crystal	space group	case	lab value	method	remark	result
AlN	P$\bar{6}$m2, hexagonal	-	AlN (P63mc): density 3.255 g/cm³	rVV10	-	lattice constant a 3.147 Å; lattice constant c 5.998 Å; density 2.647 g/cm³; mean distance to the nearest neighbour 1.817 Å; mean spacing of the layers 2.999 Å
ordered Mg$_{0.5}$Zn$_{0.5}$S$_{0.5}$Se$_{0.5}$	P3m1, trigonal	(11$\bar{2}$0)-oriented surface, 4.0-Å-thick slab	-	HSE06@PBE	-	calculated smallest direct gap 4.050 eV
α-PbO2-type O$_{2}$Sn	Pbcn, orthorhombic	(001)-oriented surface, 13.1-Å-thick slab	O2Sn (P42/mnm): electron affinity 4.8 eV	PBEsol	-	electron affinity 6.75 eV
NbO$_{4}$W	P$\bar{6}$m2, hexagonal	-	-	LDA	doubtful	density of states within about 0.4 eV of the Fermi level 0.328 states/eV per atom
GeO$_{6}$SiZr	P2, monoclinic	-	-	rigid-ion Morse (force field)	-	volume 19.0 Å³/atom
AlB2-type B$_{2}$V	P6/mmm, hexagonal	P$_\text{B}$ center, substituted fraction x = 1/16	-	r2SCAN	-	density of states within about 0.4 eV of the Fermi level 0.430 states/eV per atom
CuAl2-type AgIn$_{2}$	-	(101)-oriented surface, 6.7-Å-thick slab	-	PBE	doubtful	density of states within about 0.2 eV of the Fermi level 0.477 states/eV per atom
CoMn$_{2}$Ni	P4/mmm, tetragonal	-	-	BLYP	-	density of states within about 0.2 eV of the Fermi level 0.846 states/eV per atom; mean Fermi velocity 2.550 10⁵ m/s; spin polarisation near the Fermi level 41.74 %; largest spin moment on one atom 3.114 μB
CdCl2-type Cl$_{2}$Co	-	two-dimensional crystal, 2L	-	LDA (VWN)+U	-	largest spin moment on one atom 2.664 μB
TiAl2	I41/amd	(001) surface, 12.1 Å film	-	PBEsol	-	work function 4.34 eV
rutile O$_{2}$V	-	(100)-oriented surface, 11.3-Å-thick slab	-	PBE	-	density of states within about 0.2 eV of the Fermi level 0.640 states/eV per atom
NbS$_{2}$Se$_{2}$W	P$\bar{6}$m2, hexagonal	-	-	PBE	-	density of states within about 0.4 eV of the Fermi level 0.394 states/eV per atom
AgIn	-	(100)-oriented film, thickness ≈ 12 Å, indexed as {101} in the underlying tetragonal cell	-	PBE	doubtful	density of states within about 0.2 eV of the Fermi level 0.348 states/eV per atom
ordered Hf$_{0.25}$Zr$_{0.25}$Ti$_{0.5}$O$_{2}$	Cm, monoclinic	V$_\text{Ti}^{0}$ center (site 1 of 2), 36-site supercell, all Δμ = 0 relative to the elemental phases	-	r2SCAN+D3(BJ)	doubtful: it includes the strain energy of another functional's geometry	formation energy 16.88 eV
CrW	Pm$\bar{3}$m, cubic	-	-	PET-OMat-S (machine-learned potential)	-	volume 13.9 Å³/atom
ordered W$_{0.5}$Mo$_{0.5}$Ge$_{0.5}$Si$_{1.5}$	Amm2, orthorhombic	(010)-oriented surface, 4.6-Å-thick slab	-	r2SCAN	-	surface energy 2.15 J/m2